Computed values

- a-InGaZnO₄ (cooling rate 270 K/ps), O atom (neighbours Ga at 1.92 Å (which has 4 O), Zn at 2.16 Å (4 O), In at 2.16 Å (6 O), In at 2.23 Å (5 O); 1.53 Å from the defect) at an O vacancy (charge +2; the missing O was bonded to 1 In and 2 Ga; nearest metals Ga at 2.0 Å, In at 2.1 Å, In at 2.8 Å, Ga at 3.0 Å and Ga at 3.1 Å): r2SCAN with a full core hole (remark: such values missed their lab check; a learned potential made the glass) O K-edge XANES onset shift (same atom, with defect minus without) 0.13 eV, shift in the center of gravity of the O K-edge absorption relative to the same atom without the defect -0.40 eV
- a-GaZnO (Ga:Zn = 1:2), O atom (neighbours Ga at 1.85 Å (which has 4 O), Zn at 1.97 Å (3 O), Zn at 2.06 Å (3 O), Zn at 2.09 Å (5 O); 2.75 Å from the defect) at an O vacancy (charge 0; the missing O was bonded to 1 Ga and 2 Zn; nearest metals Ga at 1.5 Å, Zn at 1.6 Å, Zn at 2.0 Å, Ga at 3.1 Å and Zn at 3.6 Å): LAK with a full core hole on r2SCAN geometries (remark: such values missed their lab check; a learned potential made the glass) O K-edge XANES onset shift (same atom, with defect minus without) -0.55 eV, shift in the center of gravity of the O K-edge absorption relative to the same atom without the defect 0.00 eV
- amorphous indium gallium zinc oxide with an atomic ratio of In:Ga:Zn = 3:2:1, O atom (of a hydroxyl; neighbours In at 2.26 Å (which has 6 O), In at 2.28 Å (7 O), In at 2.39 Å (6 O), In at 2.54 Å (6 O); H at 0.981 Å; 0.98 Å from the defect) at interstitial H (charge +1; as a hydroxyl; nearest metals In at 2.6 Å, In at 2.7 Å, In at 2.7 Å, Ga at 2.8 Å and In at 3.0 Å): r2SCAN with half a core hole (remark: such values missed their lab check; a learned potential made the glass) O K-edge XANES onset shift (same atom, with defect minus without) 2.21 eV, shift in the center of gravity of the O K-edge absorption relative to the same atom without the defect 1.47 eV
- a-GaZnO (Ga:Zn = 1:5), O atom (neighbours Zn at 1.91 Å (which has 4 O), Zn at 1.99 Å (4 O), Zn at 2.02 Å (5 O), Zn at 2.03 Å (4 O); 3.3 Å from the defect) at an O vacancy (charge 0; the missing O was bonded to 2 Ga and 1 Zn; nearest metals Ga at 1.3 Å, Ga at 1.5 Å, Zn at 2.6 Å, Zn at 3.1 Å and Zn at 3.1 Å): r2SCAN with a full core hole (remark: such values missed their lab check; a learned potential made the glass) O K-edge XANES onset shift (same atom, with defect minus without) -0.08 eV, shift in the center of gravity of the O K-edge absorption relative to the same atom without the defect 0.31 eV
- amorphous Ga-Zn oxide (Ga:Zn = 1:1), O atom (neighbours Ga at 1.83 Å (which has 4 O), Ga at 1.93 Å (4 O), Ga at 1.97 Å (4 O); 2.11 Å from the defect) at an O vacancy (charge +2; the missing O was bonded to 2 Ga and 1 Zn; nearest metals Ga at 1.8 Å, Zn at 2.5 Å, Ga at 2.6 Å, Ga at 2.7 Å and Ga at 3.4 Å): LAK with a full core hole on r2SCAN geometries (remark: such values missed their lab check; a learned potential made the glass; includes a lasting rearrangement of the glass) O K-edge XANES onset shift (same atom, with defect minus without) 0.48 eV, shift in the center of gravity of the O K-edge absorption relative to the same atom without the defect -0.01 eV
- amorphous In-Ga oxide (In:Ga = 1:5), O atom (neighbours Ga at 1.86 Å (which has 4 O), Ga at 1.87 Å (5 O), In at 2.05 Å (5 O); 3.35 Å from the defect) at an O vacancy (charge 0; the missing O was bonded to 1 In and 2 Ga; nearest metals Ga at 1.3 Å, Ga at 1.4 Å, In at 2.6 Å, Ga at 3.3 Å and In at 3.7 Å): r2SCAN with half a core hole (remark: such values missed their lab check; a learned potential made the glass) O K-edge XANES onset shift (same atom, with defect minus without) -0.17 eV, shift in the center of gravity of the O K-edge absorption relative to the same atom without the defect 0.50 eV
- a-InGaO (In:Ga = 3:1), O atom (neighbours Ga at 1.86 Å (which has 4 O), In at 2.07 Å (6 O), In at 2.09 Å (6 O); 2.92 Å from the defect) at an O vacancy (charge +2; the missing O was bonded to 4 In; nearest metals In at 2.5 Å, In at 2.6 Å, In at 2.7 Å, In at 2.8 Å and Ga at 2.9 Å): LAK with a full core hole on r2SCAN geometries (remark: such values missed their lab check; a learned potential made the glass) O K-edge XANES onset shift (same atom, with defect minus without) -0.59 eV, shift in the center of gravity of the O K-edge absorption relative to the same atom without the defect 0.49 eV
- amorphous indium gallium zinc oxide with an atomic ratio of In:Ga:Zn = 3:1:1, O atom (neighbours Zn at 2.07 Å (which has 4 O), In at 2.10 Å (5 O), In at 2.27 Å (4 O), In at 2.29 Å (6 O); 1.7 Å from the defect) at an O vacancy (charge +2; the missing O was bonded to 2 In and 2 Zn; nearest metals In at 2.0 Å, In at 2.2 Å, Zn at 2.6 Å, Zn at 2.9 Å and Zn at 3.1 Å): LAK with a full core hole on r2SCAN geometries (remark: such values missed their lab check; a learned potential made the glass; includes a lasting rearrangement of the glass) O K-edge XANES onset shift (same atom, with defect minus without) -0.43 eV, shift in the center of gravity of the O K-edge absorption relative to the same atom without the defect -0.17 eV
- amorphous indium gallium zinc oxide with an atomic ratio of In:Ga:Zn = 1:3:6, O atom (neighbours Ga at 1.85 Å (which has 4 O), Zn at 2.01 Å (3 O), Zn at 2.07 Å (5 O), Ga at 2.13 Å (5 O); 2.76 Å from the defect) at an O vacancy (charge 0; the missing O was bonded to 1 Ga and 3 Zn; nearest metals Zn at 1.7 Å, Zn at 1.7 Å, Zn at 1.9 Å, Ga at 2.1 Å and Ga at 3.3 Å): r2SCAN with a full core hole (remark: such values missed their lab check; a learned potential made the glass) O K-edge XANES onset shift (same atom, with defect minus without) -0.15 eV, shift in the center of gravity of the O K-edge absorption relative to the same atom without the defect -0.21 eV
- In₂O₃ in the amorphous state, O atom (neighbours In at 2.08 Å (which has 5 O), In at 2.20 Å (6 O), In at 2.29 Å (5 O), In at 2.45 Å (6 O); 2.32 Å from the defect) at an O vacancy (charge +2; the missing O was bonded to 4 In; nearest metals In at 2.5 Å, In at 2.5 Å, In at 2.5 Å, In at 2.7 Å and In at 3.5 Å): LAK with a full core hole on r2SCAN geometries (remark: such values missed their lab check; a learned potential made the glass) O K-edge XANES onset shift (same atom, with defect minus without) -0.85 eV, shift in the center of gravity of the O K-edge absorption relative to the same atom without the defect -0.37 eV
- amorphous indium gallium zinc oxide with an atomic ratio of In:Ga:Zn = 1:4:1, O atom (neighbours Ga at 1.89 Å (which has 4 O), Ga at 1.98 Å (4 O), Ga at 1.98 Å (4 O), In at 2.57 Å (5 O); 2.51 Å from the defect) at an O vacancy (charge +2; the missing O was bonded to 2 In and 1 Ga; nearest metals Ga at 2.2 Å, In at 2.5 Å, In at 2.6 Å, Ga at 3.1 Å and In at 3.4 Å): r2SCAN with a full core hole (remark: such values missed their lab check; a learned potential made the glass) O K-edge XANES onset shift (same atom, with defect minus without) -0.34 eV, shift in the center of gravity of the O K-edge absorption relative to the same atom without the defect -0.31 eV